First-principles data

formula	space group	case	functional	near-Fermi-level density of states (DOS, window half-width ≈ 0.4 eV) [states/eV per atom]	spin polarization near EF [%]	total spin magnetic moment of the cell [μ_B]	highest spin moment of any atom [μ_B]
Heusler FeCo2Ge	Fm-3m	Mg substituting for Co, 25% Mg	LDA	1.079	-43.95	6.002	2.120